We ran GGA-PBEsol on the neutral In vacancy (VIn) in CuAgIn₂S₄ in P4̄m2 (32-atom cell) and found that its average displacement of first-nearest-neighbor atoms away from the defect site is -0.210 Å and its largest displacement of a host atom is 0.315 Å.
When the (010) facet of ordered Ga₀.₅Al₀.₅As in Cm (8.0 Å film) is calculated with HSE06@PBE, the ionization energy is 5.54 eV.
When Ga substituting for Al (14-fold site) in ZrMn4Al8 in I4/mmm (12.5% Ga) is calculated with DFT-LDA, the DOS within ~0.4 eV of E_F is 0.695 states/eV per atom.
When the neutral Si vacancy (VSi) (site 2 of 2) in MoSiC₂ in P3m1 (32-atom cell, from the pure elements) is calculated with r2SCAN meta-GGA, the E_f is 6.38 eV.
We ran PBE+D3 on ordered Mg₀.₅Cd₀.₅Te₀.₅Se₀.₅ in I2₁2₁2₁ and found that its E_form is -0.79 eV/atom.
We ran PBEsol+D3(BJ) on the (100) facet of ordered Ge₀.₅Si₀.₅O₂ in C2/m (13.1 Å film) and found that its ionization energy is 6.15 eV.
When a neutral Mg antisite on the Y site (MgY) in Mg₂Y Laves phase (36-atom cell) is calculated with MS2, the DOS within ~0.4 eV of E_F is 0.933 states/eV per atom.
We ran r2SCAN meta-GGA on the neutral N vacancy (Vac_N) (next to 1 Nb, 3 Ta and 1 V) in Ta₃Nb₂VN₆ in P3 (36-atom cell) and found that its DOS within ~0.4 eV of E_F is 0.181 states/eV per atom, its spin polarisation of the electronic states near the Fermi level is 12.98 %, its cell spin magnetic moment is 1.228 μB and its largest local spin magnetic moment μ_spin is 0.882 μB.
We ran PBE+D3(BJ) on Ta replacing Ti (TaTi) in TiSnS₂Se₂ in P3m1 (1 in 4) and found that its energy of substitution is 0.82 eV.
We ran r2SCAN meta-GGA on rock-salt PbTe in Fm3̄m and found that its maximum zone-centre phonon frequency ω_max of the modelled cell is 71.15 cm-1.
We ran GGA-PBEsol on the (001) facet of Fe in Fm3̄m (5.1 Å film) (remark: doubtful) and found that its surface energy is 3.91 J m⁻². As measured, Fe (Im-3m) has a mean surface energy of 1.95 J/m² (in ultra high vacuum or helium).
When N replacing O (NO) in Y₂BiO₂ in I4/mmm (under -0.75% of biaxial strain in the (001) plane (on the ordered crystal's own axes), 1 in 10) is calculated with SevenNet-0 (machine-learned potential), the energy of substitution is 3.84 eV.
When the (010) facet of MnP-type PdGe in Pnma (7.2 Å film) is calculated with GGA-PBEsol, the mean distance to the closest neighbouring atom is 2.455 Å, the z_max − z_min of the slab's atomic positions is 5.274 Å and the shortest interatomic distance is 2.434 Å.
We ran optB88-vdW on Zr₃Cu₃AuPb₂ in P6̄2m and found that its DOS within ~0.4 eV of E_F is 0.460 states/eV per atom.
We ran PET-MAD-S 1.6 (machine-learned potential) on the (110) surface of Ni2AgSn in Fm-3m (8.6 Å film) and found that its surface energy is 1.17 J m⁻².
When Cl replacing Se (ClSe) in ordered Cd₀.₅Hg₀.₅Se₀.₅Te₀.₅ in P3m1 (11.1% Cl) is calculated with GGA-PBEsol, the unit-cell parameter a is 4.503 Å, the lattice constant c is 7.269 Å, the mean dopant–neighbour distance over the 4 closest atoms is 2.950 Å and the relative change in volume per atom is 1.444 %.
When the (100) facet of Cs₂CuNbSe₄ in Fddd (5.7 Å film) is calculated with GGA-PBEsol, the conduction band minimum below the vacuum level is 3.66 eV.
We ran PBE+D3(BJ) on TaW₂MoS₈ in Pmm2 and found that its B_0 is 63 GPa.
When ZrTa₄C₅ in R3̄m is calculated with GGA-PBE, the unit-cell parameter a is 3.195 Å and the lattice constant c is 39.18 Å.
When CaMnZn₂ in P4/nmm is calculated with MACE-MPA-0 (machine-learned potential) (remark: doubtful: it relaxed to a cell whose proportions differ from the given one's by over 8%), the atomic volume is 21.0 Å^3/atom.
We ran r2SCAN meta-GGA on the (001) facet of diamond-cubic Ge (7.1 Å film, hydrogen-capped) and found that its conduction band minimum below the vacuum level is 3.21 eV.
When Sb replacing Si (SbSi) in SiO₂ in Pna2₁ (12.5% Sb) is calculated with HSE06@PBE, the calculated largest gap near E_F is 3.404 eV, the calculated energy gap between occupied and unoccupied states is 1.908 eV, the cell spin magnetic moment is 1 μB and the largest local spin magnetic moment μ_spin is 0.196 μB. Experimentally, undoped SiO2 (quartz, P3121) has a band gap of 9.0 eV (approximate).
When SrCaPBr in P4/mmm is calculated with GGA-PBEsol, the calculated energy gap between occupied and unoccupied states is 0.000 eV.
When the (11-20) surface of CdHgZn3S5 in R3m (3.9 Å film) is calculated with GGA-PBEsol, the conduction band minimum below the vacuum level is 3.85 eV.